Computed values

HSEsol predicts that trigonal GaAl2As3 (space group P-3m1) has a calculated E_gap of 0.00 eV.
PBE+D3(BJ) predicts that trigonal ZrPt3Se5Te3 (space group P3m1) ((0001) in-plane biaxial strain of +2%, no out-of-plane cell relaxation) has a calculated E_gap of 0.00 eV.
PBE0@PBE predicts that monoclinic ZnSnF6 (space group Pm) ((100) in-plane biaxial strain of -4.5%, no out-of-plane cell relaxation) has a calculated E_gap of 5.04 eV.
HSE predicts that MgZnAsCl (space group P3m1) has a calculated E_gap of 0.35 eV.